crystal  space group  theory  remark  result  expt.
Bi<sub>3</sub>DyCa<sub>3</sub>  Cc, No. 9  r2SCAN+rVV10  -  formation energy -1.10 eV per atom  -
Mn<sub>4</sub>OF<sub>6</sub>  P4<sub>2</sub>/nmc, No. 137  r2SCAN+U  -  nearest neighbours (Mn–O) 2.05 Å; nearest neighbours (Mn–F) 2.13 Å  -
CsSnAsBr6  P312  r2SCAN+rVV10  -  electron effective mass 1.00 electron masses  -
Ta<sub>7</sub>BiO<sub>19</sub>  P6<sub>3</sub>22, No. 182  DFT-r2SCAN  -  hole mass (in the ab plane) 1.8 m_e  -
ordered Hf<sub>0.5</sub>Ti<sub>1.5</sub>SnC  P3m1, No. 156  DFT-r2SCAN  -  absorption of a small sphere in water (400 to 700 nm) 13 μm²/μm³; absorption of a small sphere in water (700 to 1350 nm) 6.7 μm²/μm³  -
Zn<sub>8</sub>Au<sub>2</sub>Cu<sub>3</sub>  Cmmm, No. 65  DFT-r2SCAN  -  states at the Fermi level per eV per atom of its element (Cu 3d) 0.067; states at the Fermi level per eV per atom of its element (Au 5d) 0.050; states at the Fermi level per eV per atom of its element (Zn 3d) 0.006  -
RhYLa<sub>2</sub>  Pnma, No. 62  DFT-r2SCAN  -  field gradient Vzz (Rh) 9.28 ×10²¹ V/m²; field gradient's asymmetry (Rh) 0.44  -
AgTmSe<sub>2</sub>  P2<sub>1</sub>2<sub>1</sub>2<sub>1</sub>, No. 19  DFT-r2SCAN  4f levels left out  energy above hull 5 meV/atom; density 7.48 g/cm³  density = 7.35 g/cm³ (orthorhombic, AgErSe2 type, X-ray density)